compound  system  method  remark  result
Hf₀.₅Zr₀.₅O₂ with the monoclinic P21/c structure, Ba acceptors on 3.12% of the cation sublattice, O-site vacancies (1.56%) providing charge compensation  on a (001) polar-phase template at -2% epitaxial strain, in its own energetically favored orientation, one Zr₁₆Hf₁₅BaO₆₃ quasirandom configuration  LDA  not checked against measurements  computed electronic band gap (counting any defect levels) 3.7 eV
rutile-type TiO₂–SnO₂ superlattice with (101) interfaces  1 then 1 cation planes per repeat, zero-stress cell, Pc (No. 7)  DD-PBE0 on r²SCAN+rVV10 geometries  not checked against measurements  computed electronic band gap 3.6 eV
wurtzite AlN alloyed with Zn and Ta at 33.3% and 16.7% of the cation sites, respectively  no applied stress, one quasirandom Al₂₄Zn₁₆Ta₈N₄₈ supercell, lowest-energy route found for polarity inversion of 48 f.u., path unconstrained  HSE06 on r²SCAN+rVV10 geometries  -  computed electronic band gap (at the transition state) 2.5 eV
antipolar orthorhombic (Pbca) HfO2 with Zr on 50% of the cation sites, with the dopants filling adjacent cation planes in turn, normal to the polar phase's b axis  stress-free, Hf16Zr16O64 cell  HSE06 on r²SCAN+rVV10 geometries  -  computed electronic band gap (counting any defect levels) 5.7 eV